Simulation summary

Q: What does r2SCAN molecular dynamics give for the recoil ejection of Hf from the surface of S-substituted monoclinic HfO2(-111) (0.8 S/nm² on O sites, starting from the bare surface) (kick along the outward normal to the Hf atom, which has 5 Hf-O and 1 Hf-S bonds to the surface and lies 1.13 Å below the highest atom, 1.31 nm² cell at 0 K, one trajectory after a recoil of 17.93 eV, the departing fragment being the kicked atoms with any ligands that hung on them, less any that have broken away)?
A: The kinetic energy of the departing fragment along the surface normal at t = 129.43 fs is 1.09 eV, the kinetic energy of the departing fragment along the surface normal at t = 170.8 fs is 1.10 eV, the kinetic energy of the departing fragment along the surface normal at t = 231.33 fs is 0.91 eV and the kinetic energy of the departing fragment along the surface normal at t = 284.56 fs is 0.48 eV.